Task: estimate the DFT-HSE06 result for an added Mg atom (bonded to 3 O at 1.94 to 2.02 Å and 1 As at 2.48 Å; 0.2 Å into the amorphous Al2O3 from the interface) at a Ga dangling bond (backed by two As and one O) with Mg in place of the Ga (charge +2; 0.2 Å into the amorphous Al2O3 from the interface) in a stack of Al$_{2}$O$_{3}$ on gallium-terminated (001) GaAs (remark: one small model of the interface; includes a wider rearrangement of the stack; atoms move off their sites; the defect has rebonded away from its first site).
Answer: IAO atomic charge of magnesium in the electronic ground state 1.61 e